First-principles data

Within r2SCAN meta-GGA, the (20-21) surface of Zr4Ti3 in P63/m is found to have a surface formation energy of 2.0 J/m².